{"compound": "wurtzite CdS, space group P6₃mc (No. 186), doped with Al at 2.78% of the Cd sites (5.5×10^20 cm^-3)", "system": "uncharged dopants in a regular array, lattice held at its r2SCAN+rVV10 size and shape before doping, 3m symmetry at the dopant", "method": "r2SCAN", "remark": "not checked against measurements", "average first-shell distance around aluminum [Å]": 2.290, "shortest distance from Al to an atom in its first coordination shell [Å]": 2.287, "longest bond distance from Al to its first coordination shell [Å]": 2.291, "deviation of the aluminum position from the ideal site [Å]": 0.01, "average nearest-neighbor distance of the replaced atom in the undoped crystal [Å]": 2.534}